Calculated properties

Q: What does LC-ωPBE-D3(BJ)/SMD//B3LYP-D4 give for Zr-O bond scission by aqueous HF$_2$⁻ in Zr(OSiH$_3$)$_2$(OH)-OSiH$_3$ (a model cluster for Zr silicate) (3 further explicit waters, etchant at 1 mol/L, a path on which the metal first binds the new group) (remark: this method missed its lab check; another path, with a much lower barrier, may be taken instead; the metal has fewer neighbors than in many solids, so may react far more easily than its film; the metal may hold too few waters; ωB97M-V's barriers on metals are below measured ones; forms with a further bridge, which can be much lower, were left out)?
A: The Δ‡G at 25 °C (greatest increase from the reactants or any preceding local minimum) is 58.5 kJ/mol and the log10 of the Eyring rate constant per bond (s⁻¹) at 25 °C and 1 M etchant is 2.5.

Task: estimate the r2SCAN-D4/SMD//B3LYP-D4 result for the aqueous cleavage of the Si-O bond of Si(CH$_2$CH$_2$CF$_3$)(CH$_3$)$_2$-OSiH$_3$ (a cluster model of a silylated oxide or low-k film) by acid hydrolysis with H$_3$O⁺ (3 further explicit waters, etchant at 1 mol/L, associative path) (remark: this method missed its lab check; probably too high, as the hydronium must stay beside the bond).
Answer: Δ‡G at 25 °C (greatest increase from the reactants or any preceding local minimum) 103.6 kJ/mol and log10 of the Eyring rate constant per bond (s⁻¹) at 25 °C and 1 M etchant -5.4

Task: estimate the r2SCAN-D4/SMD//B3LYP-D4 result for the edge-site SiHF-Si bond of a Si10 cluster model of H-terminated Si(100), oxidized in water by a H$_2$O$_2$ + NH$_3$ mixture (3 further explicit waters, etchant at 1 mol/L, its parts already together, multistep oxidation) (remark: this method missed its lab check).
Answer: Δ‡G at 25 °C (greatest increase from the reactants or any preceding local minimum) 25.6 kJ/mol and log10 k (Eyring, per bond, k in s⁻¹, 25 °C, 1 M preassociated etchant) 8.3

Task: estimate the ωB97M-V/C-PCM//B3LYP-D4 result for Si-Si bond cleavage in SiH(SiH$_3$)$_2$-SiH$_3$ (a cluster model of silicon) by HF$_2$⁻ in aqueous solution (no further explicit waters, etchant at 1 mol/L, direct path with no adduct) (remark: this method missed its lab check; B3LYP-D4 and ωB97M-V disagree, so the saddle may be misplaced; a lower path may exist; with so few waters the barrier may be far off).
Answer: Δ‡G at 25 °C (greatest increase from the reactants or any preceding local minimum) 84.3 kJ/mol and log10 of the Eyring rate constant per bond (s⁻¹) at 25 °C and 1 M etchant -2.0

Q: What does ωB97M-V/C-PCM//B3LYP-D4 give for the aqueous cleavage of the Zr-O bond of ZrF3-OSi(OH)3 (a cluster model of a silicate of Zr) by HCl (3 further explicit waters, etchant at 1 mol/L, its parts already together, a path on which the metal first binds the new group) (remark: this method missed its lab check; the metal has fewer neighbors than in many solids, so may react far more easily than its film; the metal may hold too few waters; ωB97M-V's barriers on metals are below measured ones; forms with a further bridge, which can be much lower, were left out)?
A: The Δ‡G at 25 °C (greatest increase from the reactants or any preceding local minimum) is 37.5 kJ/mol and the log10 k (Eyring, per bond, k in s⁻¹, 25 °C, 1 M preassociated etchant) is 6.2.

Q: What does PBE0-D3(BJ)/SMD//B3LYP-D4 give for Ti-O bond scission by aqueous OH⁻ in Ti(OSiH$_3$)$_2$(OH)-OSiH$_3$ (a model cluster for Ti silicate) (3 further explicit waters, etchant at 1 mol/L, hydrolysis) (remark: this method missed its lab check; the metal has fewer neighbors than in many solids, so may react far more easily than its film; the metal may hold too few waters; ωB97M-V's barriers on metals are below measured ones; forms with a further bridge, which can be much lower, were left out)?
A: The Δ‡G at 25 °C (greatest increase from the reactants or any preceding local minimum) is 26.8 kJ/mol and the log10 of the Eyring rate constant per bond (s⁻¹) at 25 °C and 1 M etchant is 8.1.

Task: estimate the r2SCAN-D4/SMD//B3LYP-D4 result for neutral aqueous hydrolysis of SiF$_3$–N(CH$_3$)$_2$ (a cluster mimicking SiCN) at the Si–N bond (3 further explicit waters, in pure water, an alternative to the lowest path found, associative path) (remark: this method missed its lab check; a structure keeps a stray imaginary mode; ωB97M-V's Si-N barriers are far below those from measured etch rates).
Answer: Δ‡G at 25 °C (greatest increase from the reactants or any preceding local minimum) 50.0 kJ/mol

Task: estimate the PBE0-D3(BJ)/SMD//B3LYP-D4 result for water attack facilitated by HF(aq) on the SiN_x model cluster Si(NHSiH$_3$)$_3$-NH$_2$ with rupture of the Si–N bond (3 further explicit waters, etchant at 1 mol/L, an alternative to the lowest path found, associative path) (remark: this method missed its lab check; ωB97M-V's Si-N barriers are far below those from measured etch rates).
Answer: Δ‡G at 25 °C (greatest increase from the reactants or any preceding local minimum) 54.0 kJ/mol